DFT results

When MgLi2N2H2 (Pbcn, orthorhombic) is calculated with r2SCAN + spin-orbit coupling, the energy separation of the spin-split valence bands is 0.00 meV, the linear spin-splitting coefficient for holes is 0.00 eV Å, the spin-splitting energy ΔE (CB) is 0.00 meV and the spin-splitting parameter α of the conduction band is 0.00 eV Å.
When OsSmSi3 (I4mm, tetragonal) is calculated with r2SCAN, the Drude plasma frequency is 4.32 eV, the Fermi velocity vF (rms) is 5.90 ×10⁵ m/s, the product of electrical resistivity ρ and carrier mean free path λ is 16.9 ×10⁻¹⁶ Ω m², the ωp,min is 3.90 eV, the max. plasma freq. is 5.05 eV and the resistivity–mean free path product along the best axis is 12.1 ×10⁻¹⁶ Ω m².
We ran r2SCAN on NbTa5 (Cmmm, orthorhombic) and found that its bare intraband plasma frequency ħω_p is 8.18 eV, its minimum unscreened plasma energy over polarizations is 7.75 eV, its lowest plasmon excitation energy is 21.73 eV, its plasmonic FOM (−Re ε/Im ε) at 633 nm is 0.55, its solar absorptance of an opaque sample is 32 % and its luminous transmittance of a 10 nm thick film is 43 %.
When copper(II) nitrate (P-1, triclinic) is calculated with r2SCAN+rVV10, the mh* (13° from b) is 2.2 mₑ, the hole effective mass at 22° from the a axis is 7.2 mₑ and the hole effective mass at 17° from the normal to the ab plane is 18 mₑ.
We ran r2SCAN on CaNiIn (C2/m) and found that its bulk modulus B is 52 GPa.
When Ni3P (Cmcm) is calculated with r2SCAN, the Drude plasma frequency is 4.11 eV, the Fermi velocity vF (rms) is 4.21 ×10⁵ m/s, the product of electrical resistivity ρ and carrier mean free path λ is 12.6 ×10⁻¹⁶ Ω m², the ωp,min is 3.27 eV, the max. plasma freq. is 5.07 eV and the resistivity–mean free path product along the best axis is 8.20 ×10⁻¹⁶ Ω m².
We ran HSE06 on CdK2HBr5 (Cmc2_1, orthorhombic) and found that its calculated smallest valence-to-conduction band separation at the same k-point is 3.96 eV and its calculated Eg (with SOC) is 3.88 eV.
We ran r2SCAN on Np-237 Moessbauer spectrometry of C15 Os2Np and found that its chemical isomer shift of neptunium with respect to NpAl2 is -12 mm/s and its nuclear quadrupole coupling constant of neptunium is 0.00 mm/s.